{"compound": "Ni4W", "space_group": "I4/mmm", "method": "DFT-PBEsol", "elastic constant C13 [GPa]": 207.1, "elastic constant C33 [GPa]": 286.4, "elastic constant C44 [GPa]": 158.5, "largest spin moment on one atom [μB]": 0.444, "Poisson's ratio (Hill average)": 0.325, "longitudinal speed of sound in a polycrystal [km/s]": 5.523}
{"compound": "CuSnGe", "space_group": "F-43m", "method": "DFT-PBEsol", "resistivity times mean free path, ρλ (mean over directions) [10⁻¹⁶ Ω m²]": 7.676, "Poisson's ratio (Hill average)": 0.464}
{"compound": "WMoTa10", "space_group": "C2/m", "system": "+1.5% biaxial strain in the (001) plane", "method": "DFT-PBEsol", "remark": "without LO-TO splitting", "top optical phonon [cm-1]": 200}
{"compound": "GaAg2YSi", "space_group": "Cmcm", "method": "DFT (r2SCAN)", "density of states within about 0.4 eV of the Fermi level [states/eV per atom]": 0.317, "highest zone-centre vibration of the computed cell [cm⁻¹]": 379.2}
{"compound": "Ga2InP2As", "space_group": "I-4m2", "system": "at 1.5 GPa", "method": "DFT (LDA)", "volume [Å³/atom]": 21.9}
{"compound": "CdCs2Cl3I", "space_group": "I4mm", "method": "DFT-PBEsol", "elastic constant C33 [GPa]": 21.10, "elastic constant C44 [GPa]": 2.63, "Poisson's ratio (Hill average)": 0.322, "longitudinal speed of sound in a polycrystal [km/s]": 2.386, "transverse speed of sound in a polycrystal [km/s]": 1.222, "elastic Debye temperature [K]": 123.8}
{"compound": "Hf3S5Se", "space_group": "R3", "method": "rVV10", "energy of formation [eV/atom]": -1.63}
{"compound": "CrB", "space_group": "Cmcm", "method": "r2SCAN-L", "density of states within about 0.2 eV of the Fermi level [states/eV per atom]": 0.670, "mean Fermi velocity [10⁵ m/s]": 3.310}